crystal & space group & theory & result \\
\hline
GaCuNiSc & F-43m & PBE & density 6.84 g/cm³; cohesive energy 4.21 eV/atom; states at Fermi level 0.59 per eV per atom \\
AuLi2F5 & C2/m & r2SCAN & density 4.39 g/cm³; cohesive energy 3.52 eV/atom \\
AlMgSr & Pnma & r2SCAN & density 2.66 g/cm³; energy above competing phases 47 meV/atom; cohesive energy 2.52 eV/atom; states at Fermi level 0.75 per eV per atom \\
FeCaN2 & I-42d & r2SCAN & density 4.16 g/cm³; cohesive energy 4.63 eV/atom; states at Fermi level 0.307 per eV per atom \\
Ni3Ca2Si6 & Cmmm & r2SCAN & density 4.12 g/cm³; energy above competing phases -21 meV/atom; cohesive energy 4.76 eV/atom; states at Fermi level 0.29 per eV per atom \\
InMg2NaS4 & I-42m & r2SCAN & density 2.66 g/cm³; energy above competing phases 52 meV/atom; cohesive energy 3.68 eV/atom \\
CrSrHO2 & P4_2/mmc & r²SCAN+rVV10 & density 5.15 g/cm³; energy above competing phases 35 meV/atom; cohesive energy 4.90 eV/atom \\
Zr2Tl3C & P63/mmc & r2SCAN & density 9.99 g/cm³; energy above competing phases 115 meV/atom; cohesive energy 4.60 eV/atom; states at Fermi level 0.41 per eV per atom \\
TaK3S4 & P-43m & r²SCAN+rVV10 & density 1.54 g/cm³; cohesive energy 4.26 eV/atom \\
Mn2PtBe2 & Cmmm & r²SCAN+rVV10 & density 9.10 g/cm³; cohesive energy 4.49 eV/atom; states at Fermi level 0.418 per eV per atom \\
HgIrF6 & R-3 & r2SCAN & density 7.36 g/cm³; energy above competing phases -53 meV/atom; cohesive energy 3.25 eV/atom \\
Mg4Ru7As6 & Im-3m & PBE & density 7.79 g/cm³; cohesive energy 4.53 eV/atom; states at Fermi level 0.85 per eV per atom \\
FeSeI & Cc & r2SCAN & density 4.45 g/cm³; cohesive energy 3.10 eV/atom \\
BaNiSb2O6 & R3 & r²SCAN+U & density 6.61 g/cm³; energy above competing phases 120 meV/atom \\
TlMn2SbTe & I4mm & r2SCAN & density 6.45 g/cm³; cohesive energy 3.02 eV/atom \\
Hg13Mn2Li2O3 & C2/m & r2SCAN & density 11.38 g/cm³; energy above competing phases 40 meV/atom; cohesive energy 1.86 eV/atom; states at Fermi level 0.26 per eV per atom \\